RPBE//rev-vdW-DF2 predicts that the reaction Ir(acac)(CO)2* + O* → Ir(CO)2* + CH3C(O)2CHC(CH3)O* on Ir(111) precovered with 5.0 O per nm² (1.61 nm² cell, acac: acetylacetonate) (remark: the barrier may be too high, as the path starts above the reactants' lowest state; only an estimate, as no saddle converged) has an ETS − EIS, with the reactants adsorbed separately as the initial state of 2.13 eV.

DFT-PBEsol gives the band of the O-H stretch of OH bonded to Hf and Mo (one mode per cell) at the reacting site after the step O-H* + MoO2Cl2 → O-MoO2Cl* + HCl on amorphous HfO2 surface carrying 6.7 × 10¹⁴ OH/cm² (supercell cross-section 1.2 nm²) (remark: not checked against measurements; one small patch, and a learned potential made the glass; the product may have lower forms) an infrared intensity per cell for polarization perpendicular to the surface of 3.3 km/mol.

DD-RSH-CAM predicts that Re on Zr's site in HfZrO4 (P-1) (an ordered alloy) has a 300 K emission peak width (FWHM) for capture of a VBM hole by the 0 charge state of 0.77 eV.

r2SCAN+rVV10 predicts that Si/InP(110) (single adatom, bare surface) (remark: not checked against measurements; the adatom is metastable, as it's lower once it enters or rearranges the surface) has an atomic adsorption energy with respect to the isolated atom (negative means binding) of -2.852 eV.

PBE0-D3(BJ)//ωB97X-D3(BJ) predicts that the gas-phase ligand metathesis Sb(N(CH3)2)3 + SiH2Cl2 ⟶ Sb(N(CH3)2)2Cl + SiH2ClN(CH3)2 (remark: not checked against measurements) has a ΔrH(298 K) of -63.3 kJ mol⁻¹.

r2SCAN+rVV10//rev-vdW-DF2 gives CH3NCCH2 adsorbed on η2-CuAl(001) terminated by Al and Cu (axes b < c < a) (remark: the same calculation in rev-vdW-DF2 missed its lab check) an Ead (negative = bound) of -2.88 eV and a formation energy (gas-phase references: CH4, NH3, H2) of 2.81 eV.

PBEsol at r2SCAN's lattice gives a pair made of Ta replacing Zr and a H interstitial in m-ZrO2 (charge -1, C1 symmetry, local vibrational mode: the 2nd highest of 3) a harmonic frequency ω of 1211 cm-1.

DFT (r2SCAN) predicts that an O atom (of a hydroxyl; neighbours Ga at 1.92 Å (which has 4 O), In at 2.13 Å (6 O); H at 0.976 Å; 0.98 Å from the defect) at interstitial H (charge +1; as a hydroxyl; nearest metals Ga at 2.5 Å, In at 2.6 Å, Ga at 2.7 Å, Ga at 2.8 Å and In at 3.2 Å) in amorphous InGaO_x (In/Ga = 1/2) (remark: not checked against measurements; a learned potential made the glass; without the cell's charged background, about 0.2 eV higher per unit of positive charge; with the core hole its sign may differ) has an initial-state O 1s binding energy relative to the average for oxygen in the defect-free film of 1.10 eV and an O 1s BE shift (initial state only, same atom, defective minus pristine) of 1.35 eV.